Simulation summary

Q: What does RPBE on rescaled r2SCAN geometries give for the defect pair of copper and off-center oxygen, each replacing one nickel atom, in nickel monoaluminide (NiAl) (#221) (CsCl type, 108-site supercell, r = 2.06 Å (lattice-site distance 2.86 Å), 4 common host neighbours, O has 4 Al nearest neighbours) (remark: not checked against measurements; may include binding to the vacancy beside O)?
A: The binding energy (positive if they attract) is 0.039 eV.

Q: What does r2SCAN meta-GGA give for the C-C pair (interstitial C) in RuAl (Pm-3m) (CsCl type structure, 108-site supercell) (remark: not checked against measurements)?
A: The binding energy (of the most stable configuration found, positive if they attract) is -0.052 eV.

Q: What does r2SCAN meta-GGA give for a pair of substitutional molybdenum (replacing ruthenium) and interstitial carbon atoms in ruthenium (Ru) (#194) (separated by 4.53 Å, 1 host atom adjacent to both, 6 Ru around C, 96-site supercell) (remark: not checked against measurements; may not be converged with the k-mesh)?
A: The binding energy (positive if they attract) is 0.008 eV.

Task: estimate the PBEsol on rescaled r2SCAN geometries result for the Ti-P pair (Ti on Mo's site and P on Mo's site) in Mo (Im-3m) (108-site supercell, 3.03 Å apart, on lattice sites 3.15 Å apart, sharing 4 host neighbours) (remark: the same calculation in r2SCAN missed its lab check on indium's pairs in Cu and Ag).
Answer: binding energy (positive if they attract) 0.019 eV

Q: What does RPBE on r2SCAN+rVV10 geometries give for free-standing monolayer 1H-MoS2 at 4% biaxial tension with two S vacancies, one in each face and as close as possible, plus one adsorbed Au atom (remark: the same calculation in r2SCAN+rVV10 missed its lab check)?
A: The binding energy (at its deepest site, against the free atom, positive if bound) is 2.37 eV, the energy relative to the free atom (at the transition state for passing through) is -0.78 eV, the energy relative to an adatom on the pristine sheet (at its deepest site) is -1.98 eV and the energy relative to an adatom on the pristine sheet (at the transition state for passing through) is -0.40 eV.

Task: estimate the PBEsol on rescaled r2SCAN geometries result for a pair of substitutional titanium (replacing aluminum) and interstitial nitrogen atoms in copper dialuminide (CuAl2) (#140) (θ-phase, 96 lattice sites per supercell, pair distance 4.54 Å, sharing no host neighbours, N sitting next to 4 Al atoms) (remark: not checked against measurements).
Answer: binding energy (positive if they attract) 0.085 eV

Task: estimate the rev-vdW-DF2 on r2SCAN+rVV10 geometries result for one V atom on free-standing nanoporous graphene with a F-terminated one-ring pore (6 C atoms removed, 6 rim atoms each bonded to one F) (remark: the same calculation in r2SCAN+rVV10 missed its lab check; a lower state that displaces an atom of the sheet isn't counted).
Answer: binding energy (at its deepest site, against the free atom, positive if bound) 1.55 eV and energy relative to an adatom on the pristine sheet (at its deepest site) -0.28 eV

Task: estimate the rev-vdW-DF2 on r2SCAN+rVV10 geometries result for one Nb atom on free-standing monolayer 1H-MoSe2 with a vacancy of one Mo and all its six Se neighbours (remark: the same calculation in r2SCAN+rVV10 missed its lab check; includes a lasting relaxation of the sheet; the empty opening is metastable).
Answer: binding energy (at its deepest site, against the free atom, positive if bound) 8.91 eV, energy relative to the free atom (at the transition state for passing through) -8.28 eV, energy relative to an adatom on the pristine sheet (at its deepest site) -6.44 eV and energy relative to an adatom on the pristine sheet (at the transition state for passing through) -5.82 eV

Task: estimate the r2SCAN+rVV10 result for one Se atom on free-standing graphene with a trivacancy (remark: barely checked against measurements).
Answer: binding energy (at its deepest site, against the free atom, positive if bound) 5.18 eV

Q: What does r2SCAN+rVV10 give for one Cl atom on free-standing monolayer 1H-WSe2 with one Se vacancy in the upper face (remark: barely checked against measurements)?
A: The binding energy (at its deepest site, against the free atom, positive if bound) is 2.99 eV, the energy relative to ½ Cl2 (at its deepest site) is -1.70 eV and the energy relative to an adatom on the pristine sheet (at its deepest site) is -2.03 eV.

Q: What does PBEsol on rescaled r2SCAN geometries give for the Ni-N pair (Ni on Cu's site and interstitial N) in Cu (Fm-3m) (108-site supercell) (remark: not checked against measurements)?
A: The binding energy (of the most stable configuration found, positive if they attract) is 0.355 eV.

Q: What does HSE06+rVV10 on r2SCAN+rVV10 geometries give for one Na atom on free-standing monolayer 1H-MoS2 with two S vacancies, one in each face and as close as they can be, at 6% biaxial tension (remark: the same calculation in r2SCAN+rVV10 missed its lab check)?
A: The binding energy (at its deepest site, against the free atom, positive if bound) is 3.21 eV and the energy relative to an adatom on the pristine sheet (at its deepest site) is -0.65 eV.

Q: What does RPBE-D3(0) on r2SCAN+rVV10 geometries give for one F atom on free-standing graphene with a six-atom hole (one ring) whose 6 rim atoms each carry one F (remark: barely checked against measurements)?
A: The binding energy (at its deepest site, against the free atom, positive if bound) is 2.40 eV, the energy relative to ½ F2 (at its deepest site) is -1.42 eV and the energy relative to an adatom on the pristine sheet (at its deepest site) is -0.87 eV.

Task: estimate the r2SCAN meta-GGA result for the complex of two manganese atoms replacing two rhodium atoms in rhodium (Rh) (#225) (108-site supercell, r = 3.78 Å, lattice-site spacing 3.81 Å, 4 shared neighbours of the host, ↑↑ moments) (remark: this method missed its lab check on indium's pairs in Cu and Ag; this functional magnetizes the host in some of these cells, perhaps spuriously).
Answer: binding energy (positive if they attract) -0.030 eV

Task: estimate the RPBE on r2SCAN+rVV10 geometries result for one Sr atom on free-standing monolayer 1H-MoS2 with a 21.8° tilt boundary of pentagons and heptagons, with Mo-Mo bonds (remark: the same calculation in r2SCAN+rVV10 missed its lab check).
Answer: binding energy (at its deepest site, against the free atom, positive if bound) 3.67 eV, energy relative to the free atom (at the transition state for passing through) 3.47 eV, energy relative to an adatom on the pristine sheet (at its deepest site) -2.97 eV and energy relative to an adatom on the pristine sheet (at the transition state for passing through) 4.17 eV

Task: estimate the PBEsol on rescaled r2SCAN geometries result for a pair of substitutional manganese (replacing aluminum) and interstitial hydrogen atoms in aluminum (Al) (#225) (separated by 3.35 Å, 2 host atoms adjacent to both, 4 Al around H, 108-site supercell) (remark: not checked against measurements).
Answer: binding energy (positive if they attract) 0.043 eV

Q: What does rev-vdW-DF2 on r2SCAN+rVV10 geometries give for Sb (single atom) / free-standing pristine 1L InSe (remark: the same calculation in r2SCAN+rVV10 missed its lab check)?
A: The binding energy (at its deepest site, against the free atom, positive if bound) is 0.52 eV.

Q: What does r2SCAN+rVV10 give for Re adatom on suspended single-layer 1H-MoS2 with a single Nb_Mo substitution (remark: this method missed its lab check; a lower state that displaces an atom of the sheet isn't counted)?
A: The binding energy (at its deepest site, against the free atom, positive if bound) is 3.77 eV, the energy relative to bulk Re (at its deepest site) is 4.19 eV and the energy relative to an adatom on the pristine sheet (at its deepest site) is -2.08 eV.

Q: What does RPBE on rescaled r2SCAN geometries give for the pair of off-center substitutional C atoms on Ni sites in nickel monosilicide (NiSi) (#62) (MnP-type structure, 96-site supercell) (remark: not checked against measurements; may include binding to the vacancy beside C; the two sharing one site, which wasn't tried, may be lower; the interaction reaches far, so further shells and periodic images may matter)?
A: The binding energy (of the most stable configuration found, positive if they attract) is 1.236 eV.

Task: estimate the RPBE on rescaled r2SCAN geometries result for a pair of substitutional titanium (replacing iridium) and interstitial hydrogen atoms in iridium (Ir) (#225) (separated by 4.30 Å, 1 host atom adjacent to both, 6 Ir around H, 108-site supercell) (remark: not checked against measurements).
Answer: binding energy (positive if they attract) 0.034 eV

Q: What does rev-vdW-DF2 on r2SCAN+rVV10 geometries give for single Cd atom on freestanding monolayer 1H-WS2 with an O_S substitutional defect in the upper face (remark: the same calculation in r2SCAN+rVV10 missed its lab check)?
A: The binding energy (at its deepest site, against the free atom, positive if bound) is 0.27 eV, the energy relative to the free atom (at the transition state for passing through) is 8.40 eV, the energy relative to an adatom on the pristine sheet (at its deepest site) is -0.11 eV and the energy relative to an adatom on the pristine sheet (at the transition state for passing through) is 8.56 eV.

Task: estimate the HSE06+rVV10 on r2SCAN+rVV10 geometries result for Cd (single atom) / free-standing pristine 1L 1T-SnS2 (remark: the same calculation in r2SCAN+rVV10 missed its lab check; may not be converged; a lower state that displaces an atom of the sheet isn't counted).
Answer: binding energy (at its deepest site, against the free atom, positive if bound) 0.25 eV

Q: What does rev-vdW-DF2 on r2SCAN+rVV10 geometries give for the system of one Si atom and a single unsupported 1H-WS2 sheet without defects (remark: barely checked against measurements; a lower state that displaces an atom of the sheet isn't counted)?
A: The binding energy (at its deepest site, against the free atom, positive if bound) is 1.36 eV.

Q: What does rev-vdW-DF2 on r2SCAN+rVV10 geometries give for one V atom on suspended single-layer 1H-WSe2 with one O substituting for Se on the upper side (remark: the same calculation in r2SCAN+rVV10 missed its lab check; a lower state that displaces an atom of the sheet isn't counted)?
A: The binding energy (at its deepest site, against the free atom, positive if bound) is 2.34 eV and the energy relative to an adatom on the pristine sheet (at its deepest site) is -0.58 eV.

Q: What does rev-vdW-DF2 on r2SCAN+rVV10 geometries give for Sr (single atom) / free-standing pristine 1L GaSe (remark: the same calculation in r2SCAN+rVV10 missed its lab check)?
A: The binding energy (at its deepest site, against the free atom, positive if bound) is 1.44 eV and the energy relative to the free atom (at the transition state for passing through) is 0.58 eV.

Q: What does rev-vdW-DF2 on r2SCAN+rVV10 geometries give for one Cr atom on free-standing pristine monolayer 1H-MoS2, at 2% biaxial tension (remark: the same calculation in r2SCAN+rVV10 missed its lab check)?
A: The binding energy (at its deepest site, against the free atom, positive if bound) is 1.45 eV and the energy relative to the free atom (at the transition state for passing through) is -0.07 eV.

Task: estimate the r2SCAN meta-GGA result for the interstitial-interstitial C–O complex in tungsten (W) (#229) (108-site supercell, pair separation 2.24 Å, 1 common host neighbor, C coordinated by 4 W and O by 4 W) (remark: not checked against measurements; the interaction reaches far, so further shells and periodic images may matter).
Answer: binding energy (positive if they attract) -0.661 eV

Task: estimate the r2SCAN+rVV10 result for one Ca atom on free-standing monolayer 1T-PtS2 with two S vacancies, one in each face and as close as they can be (remark: this method missed its lab check; the empty opening is metastable).
Answer: binding energy (at its deepest site, against the free atom, positive if bound) 5.30 eV, energy relative to the free atom (at the transition state for passing through) -2.96 eV, energy relative to bulk Ca (at its deepest site) -3.06 eV, energy relative to bulk Ca (at the transition state for passing through) -0.73 eV, energy relative to an adatom on the pristine sheet (at its deepest site) -2.19 eV and energy relative to an adatom on the pristine sheet (at the transition state for passing through) 0.14 eV

Task: estimate the RPBE-D3(0) on r2SCAN+rVV10 geometries result for the system of one C atom and a single unsupported 1H-MoS2 sheet without defects (remark: barely checked against measurements; a lower state that displaces an atom of the sheet isn't counted).
Answer: binding energy (at its deepest site, against the free atom, positive if bound) 2.63 eV

Task: estimate the HSE06+rVV10 on r2SCAN+rVV10 geometries result for Cr (single atom) / free-standing pristine 1L 1T-PtS2 (remark: the same calculation in r2SCAN+rVV10 missed its lab check; at its deepest site the atom has taken the place of one Pt, which it pushed off).
Answer: binding energy (at its deepest site, against the free atom, positive if bound) 2.08 eV

Task: estimate the RPBE on rescaled r2SCAN geometries result for the interstitial-interstitial C–H complex in cobalt (Co) (#225) (pair at 4.31 Å in a cell of 108 lattice sites, no bridging host atoms, 6 Co in the first shell of C, 6 in that of H) (remark: not checked against measurements).
Answer: binding energy (positive if they attract) -0.005 eV

Q: What does RPBE on r2SCAN+rVV10 geometries give for one Sc atom on free-standing monolayer 1H-WSe2 with a vacancy of one W and all its six Se neighbours (remark: the same calculation in r2SCAN+rVV10 missed its lab check; the empty opening is metastable)?
A: The binding energy (at its deepest site, against the free atom, positive if bound) is 6.50 eV, the energy relative to the free atom (at the transition state for passing through) is -5.99 eV, the energy relative to an adatom on the pristine sheet (at its deepest site) is -5.59 eV and the energy relative to an adatom on the pristine sheet (at the transition state for passing through) is -5.09 eV.